Simulation summary

According to HSE06 on r2SCAN geometries, an O atom (bonded to 1 Ga and 3 Zn at 1.85 to 2.13 Å) in a-GaZnO (Ga:Zn = 2:1) (defect-free, melt-quenched sample 6) (remark: such values missed their lab check; a learned potential made the glass) has an electric quadrupole coupling constant C_Q of the O-17 nucleus of 2.91 MHz.
At the HSE06 on r2SCAN geometries level, an O atom (bonded to 3 Ga; 2.82 Å from the defect) at interstitial H (charge -1; as a hydroxyl; nearest metals Zn at 2.4 Å, Zn at 2.5 Å, Ga at 2.6 Å, Zn at 2.7 Å and Ga at 2.9 Å) in amorphous Ga-Zn oxide (Ga:Zn = 1:1) (remark: such values missed their lab check; a learned potential made the glass; metals trap two of the electrons) shows an electric quadrupole coupling constant C_Q of the O-17 nucleus of 6.07 MHz.
According to r²SCAN, an O atom (bonded to 2 In and 1 Ga; to 3 In and 1 Ga without the defect; 3.31 Å from the defect) at an O vacancy holding two H (charge +2; as one H on metal and a hydroxyl; the missing O was bonded to 1 In and 2 Ga; nearest metals Ga at 1.8 Å, Ga at 2.0 Å, In at 2.6 Å, In at 3.3 Å and In at 3.3 Å) in a-InGaO (In:Ga = 2:1) (remark: such values missed their lab check; a learned potential made the glass; includes a lasting rearrangement of the glass) has an electric quadrupole coupling constant C_Q of the O-17 nucleus of -3.23 MHz and an electric field gradient asymmetry parameter of 0.77.
According to LAK on r2SCAN geometries, an O atom (bonded to 2 Ga and 1 Zn; 3.13 Å from the defect) at an O vacancy holding one H (charge +1; as H on metal; the missing O was bonded to 3 In; nearest metals In at 2.1 Å, In at 2.2 Å, In at 2.6 Å, Ga at 2.7 Å and Ga at 3.2 Å) in amorphous In-Ga-Zn-O (In:Ga:Zn = 2:1:3) (remark: such values missed their lab check; a learned potential made the glass) has an electric quadrupole coupling constant C_Q of the O-17 nucleus of 4.41 MHz.
According to r²SCAN, an O atom (bonded to 4 In at 2.08 to 2.27 Å) in a-InZnO (In:Zn = 5:1) (defect-free, melt-quenched sample 3) (remark: such values missed their lab check; a learned potential made the glass) has an electric quadrupole coupling constant C_Q of the O-17 nucleus of -2.52 MHz and an electric field gradient asymmetry parameter of 0.09.
At the LAK on r2SCAN geometries level, an O atom (bonded to 4 In; 2.79 Å from the defect) at an O vacancy with one H 2.3 Å away (charge -1; as H on metal; the missing O was bonded to 3 In; the metals nearest to the vacant site are In at 1.3 Å, In at 2.0 Å, In at 2.5 Å, In at 3.7 Å and In at 3.8 Å) in a-InGaO (In:Ga = 3:1) (remark: such values missed their lab check; a learned potential made the glass; the structure isn't a minimum in HSE06; it may ionize in a larger cell; metals trap two of the electrons, and in HSE06 such forms are almost never as stable as charge +1) shows an electric quadrupole coupling constant C_Q of the O-17 nucleus of -3.17 MHz.
At the r²SCAN level, an O atom (bonded to 2 In and 2 Ga at 1.87 to 2.23 Å) in a-InGaO (In:Ga = 1:1) (defect-free, melt-quenched sample 6) (remark: such values missed their lab check; a learned potential made the glass) shows an electric quadrupole coupling constant C_Q of the O-17 nucleus of 2.47 MHz and an electric field gradient asymmetry parameter of 0.51.
According to HSE06 on r2SCAN geometries, an O atom (bonded to 1 In and 3 Zn at 1.96 to 2.16 Å) in a-InZnO (In:Zn = 1:2) (defect-free, melt-quenched sample 5) (remark: such values missed their lab check; a learned potential made the glass) has an electric quadrupole coupling constant C_Q of the O-17 nucleus of 0.84 MHz.
According to r²SCAN, an O atom (neighbours Ga at 1.82 Å (which has 4 O), Ga at 1.86 Å (4 O), In at 2.42 Å (5 O); 2.65 Å from the defect) at an O vacancy holding one H (charge -1; as H on metal; the missing O was bonded to 2 In, 1 Ga and 1 Zn; nearest metals Zn at 1.9 Å, In at 2.3 Å, In at 2.3 Å, Ga at 2.5 Å and In at 3.4 Å) in amorphous In-Ga-Zn-O (In:Ga:Zn = 1:2:1) (remark: such values missed their lab check; a learned potential made the glass; it may ionize in a larger cell; metals trap two of the electrons, and in HSE06 such forms are almost never as stable as charge +1) has an electric quadrupole coupling constant C_Q of the O-17 nucleus of 5.44 MHz and an electric field gradient asymmetry parameter of 0.54.
According to r²SCAN, an O atom (bonded to 4 Zn; 3.26 Å from the defect) (the lower in coupling of 2 such) at an O vacancy with one H 3.5 Å away (charge -1; as H on metal; the missing O was bonded to 1 In and 3 Zn; the metals nearest to the vacant site are Zn at 1.5 Å, Zn at 2.0 Å, Zn at 2.1 Å, In at 2.1 Å and In at 3.5 Å) in amorphous In-Zn oxide (In:Zn = 1:3) (remark: such values missed their lab check; a learned potential made the glass; it may ionize in a larger cell; metals trap two of the electrons, and in HSE06 such forms are almost never as stable as charge +1) has an electric quadrupole coupling constant C_Q of the O-17 nucleus of -1.80 MHz and an electric field gradient asymmetry parameter of 0.77.
At the LAK on r2SCAN geometries level, an O atom (bonded to 2 In and 1 Ga; 2.77 Å from the defect) at an O vacancy (charge +2; the missing O was bonded to 1 In and 2 Ga; nearest metals Ga at 1.7 Å, In at 2.3 Å, Ga at 2.9 Å, Ga at 3.0 Å and In at 3.5 Å) in amorphous In-Ga-Zn oxide (In:Ga:Zn = 3:2:1) (remark: such values missed their lab check; a learned potential made the glass; the sign means little, as η is near 1) shows an electric quadrupole coupling constant C_Q of the O-17 nucleus of -2.94 MHz.
At the LAK on r2SCAN geometries level, an O atom (bonded to 2 Ga and 2 Zn; to 2 Ga and 1 Zn without the defect; 2.67 Å from the defect) at interstitial H (charge -1; as a hydroxyl; nearest metals Ga at 2.3 Å, Ga at 2.6 Å, Ga at 2.7 Å, Zn at 3.0 Å and Ga at 3.2 Å) in amorphous Ga-Zn oxide (Ga:Zn = 5:1) (remark: such values missed their lab check; a learned potential made the glass; metals trap two of the electrons; includes a lasting rearrangement of the glass) shows an electric quadrupole coupling constant C_Q of the O-17 nucleus of -3.02 MHz.
According to HSE06 on r2SCAN geometries, an O atom (bonded to 2 In and 2 Zn; 2.95 Å from the defect) at an O vacancy (charge +2; the missing O was bonded to 4 In and 1 Zn; nearest metals Zn at 2.3 Å, In at 2.4 Å, In at 2.4 Å, In at 2.5 Å and In at 2.8 Å) in a-InZnO (In:Zn = 2:1) (remark: such values missed their lab check; a learned potential made the glass; includes a lasting rearrangement of the glass; the sign means little, as η is near 1) has an electric quadrupole coupling constant C_Q of the O-17 nucleus of -2.20 MHz.
According to HSE06 on r2SCAN geometries, an O atom (bonded to 3 In and 1 Ga; 2.83 Å from the defect) at an O vacancy (charge 0; the missing O was bonded to 2 Ga; nearest metals Ga at 1.7 Å, Ga at 1.7 Å, Zn at 2.7 Å, Ga at 2.9 Å and Zn at 3.1 Å) in amorphous In-Ga-Zn oxide (In:Ga:Zn = 1:4:1) (remark: such values missed their lab check; a learned potential made the glass) has an electric quadrupole coupling constant C_Q of the O-17 nucleus of 2.36 MHz.
At the LAK on r2SCAN geometries level, an O atom (bonded to 3 Ga; 2.68 Å from the defect) at interstitial H (charge -1; as H on metal; nearest metals In at 1.7 Å, In at 2.3 Å, Ga at 3.0 Å, In at 3.1 Å and Ga at 3.1 Å) in a-InGaO (In:Ga = 1:2) (remark: such values missed their lab check; a learned potential made the glass; usually not the lowest form at this charge) shows an electric quadrupole coupling constant C_Q of the O-17 nucleus of 4.32 MHz.
According to HSE06 on r2SCAN geometries, an O atom (bonded to 3 Ga at 1.81 to 2.16 Å) in amorphous Ga2O3 (defect-free, quenched sample 7) (remark: such values missed their lab check; a learned potential made the glass) has an electric quadrupole coupling constant C_Q of the O-17 nucleus of 5.85 MHz.
According to r²SCAN, an O atom (of a hydroxyl; neighbours Ga at 1.91 Å (which has 4 O), Ga at 1.93 Å (4 O); H at 0.980 Å; 0.98 Å from the defect) at interstitial H (charge -1; as a hydroxyl; nearest metals Ga at 2.4 Å, Ga at 2.4 Å, Zn at 2.6 Å, Ga at 3.2 Å and Ga at 3.3 Å) in a-InGaZnO4 (cooling rate 3 K/ps) (remark: such values missed their lab check; a learned potential made the glass; it may ionize in a larger cell; metals trap two of the electrons, and in HSE06 such forms are almost never as stable as charge +1) has an electric quadrupole coupling constant C_Q of the O-17 nucleus of 7.19 MHz and an electric field gradient asymmetry parameter of 0.68.
At the LAK on r2SCAN geometries level, an O atom (bonded to 2 In and 2 Zn; 2.95 Å from the defect) at interstitial H (charge -1; as a hydroxyl; nearest metals Zn at 2.5 Å, Zn at 2.5 Å, Zn at 2.6 Å, Zn at 2.7 Å and In at 2.9 Å) in amorphous In-Zn oxide (In:Zn = 1:5) (remark: such values missed their lab check; a learned potential made the glass; it may ionize in a larger cell; metals trap two of the electrons, and in HSE06 such forms are almost never as stable as charge +1; includes a lasting rearrangement of the glass) shows an electric quadrupole coupling constant C_Q of the O-17 nucleus of -2.57 MHz.
According to r²SCAN, an O atom (bonded to 1 In, 1 Ga and 2 Zn; to 1 In, 1 Ga and 1 Zn without the defect; 3.79 Å from the defect) at interstitial H (charge -1; as a hydroxyl; nearest metals Zn at 2.3 Å, Zn at 2.7 Å, Zn at 2.7 Å, Ga at 2.8 Å and In at 2.8 Å) in amorphous In-Ga-Zn oxide (In:Ga:Zn = 1:1:4) (remark: such values missed their lab check; a learned potential made the glass; metals trap two of the electrons, and in HSE06 such forms are almost never as stable as charge +1; includes a lasting rearrangement of the glass) has an electric quadrupole coupling constant C_Q of the O-17 nucleus of -2.50 MHz and an electric field gradient asymmetry parameter of 0.48.
According to LAK on r2SCAN geometries, an O atom (bonded to 3 Ga; 3.62 Å from the defect) at interstitial H (charge +1; as a hydroxyl; nearest metals Ga at 2.3 Å, Ga at 2.6 Å, Ga at 2.8 Å, Ga at 2.8 Å and Ga at 2.8 Å) in a-InGaO (In:Ga = 1:5) (remark: such values missed their lab check; a learned potential made the glass) has an electric quadrupole coupling constant C_Q of the O-17 nucleus of 5.61 MHz.
According to LAK on r2SCAN geometries, an O atom (bonded to 1 In and 3 Zn; 2.98 Å from the defect) at an O vacancy (charge 0; the missing O was bonded to 1 In and 2 Zn; nearest metals In at 1.2 Å, Zn at 1.8 Å, Zn at 1.8 Å, In at 3.4 Å and Zn at 3.5 Å) in a-InZnO (In:Zn = 1:1) (remark: such values missed their lab check; a learned potential made the glass) has an electric quadrupole coupling constant C_Q of the O-17 nucleus of -1.03 MHz.
At the HSE06 on r2SCAN geometries level, an O atom (bonded to 4 Zn at 1.93 to 2.11 Å) in a-GaZnO (Ga:Zn = 1:5) (defect-free, melt-quenched sample 4) (remark: such values missed their lab check; a learned potential made the glass) shows an electric quadrupole coupling constant C_Q of the O-17 nucleus of -2.45 MHz.
According to LAK on r2SCAN geometries, an O atom (bonded to 1 Ga and 3 Zn; 2.86 Å from the defect) at an O vacancy holding two H (charge 0; as two H on metals; the missing O was bonded to 1 Ga and 3 Zn; nearest metals Ga at 1.8 Å, Zn at 2.1 Å, Zn at 2.2 Å, Zn at 3.1 Å and Zn at 3.2 Å) in a-GaZnO (Ga:Zn = 1:2) (remark: such values missed their lab check; a learned potential made the glass; includes a lasting rearrangement of the glass) has an electric quadrupole coupling constant C_Q of the O-17 nucleus of -2.74 MHz.
At the r²SCAN level, an O atom (bonded to 2 Ga and 1 Zn at 1.85 to 1.90 Å) in amorphous In-Ga-Zn-O (In:Ga:Zn = 1:1:2) (defect-free, melt-quenched sample 7) (remark: such values missed their lab check; a learned potential made the glass) shows an electric quadrupole coupling constant C_Q of the O-17 nucleus of 5.37 MHz and an electric field gradient asymmetry parameter of 0.85.